Computed values

According to RPBE//rev-vdW-DF2, the reaction Cu(C2H5)* + H* → Cu* + C2H6* on Al/Cu-terminated η2-CuAl(001) (axes b < c < a) (remark: this method puts whole depositions too far uphill) has a reaction energy for separately adsorbed reactants and products of -0.15 eV.
At the rev-vdW-DF2 level, the reaction SiCl2CH3* → CH3* + SiCl2* on Mo/Si-terminated tetragonal MoSi2(110) (remark: not checked against measurements) shows a reaction energy for separately adsorbed reactants and products of 0.64 eV.
At the r2SCAN+rVV10//rev-vdW-DF2 level, the reaction of adsorbed cyclo[CCH$_{2}$CH$_{2}$CHCCHCH$_{2}$CH] with adsorbed O to adsorbed cyclo[CCHCH$_{2}$CHCCHCH$_{2}$CH] and OH on Pt(111) (remark: not checked against measurements) shows a reaction energy for separately adsorbed reactants and products of -0.02 eV.
At the rev-vdW-DF2 level, Al(CH3)2Cl* + RuCl4* -> Al(CH3)2Cl2* + RuCl3* on Al/Ru-terminated RuAl (110) (remark: this method puts whole depositions too far uphill; a bond is so stretched that an adsorbate may be little more than its pieces) shows a reaction energy for separately adsorbed reactants and products of 0.60 eV.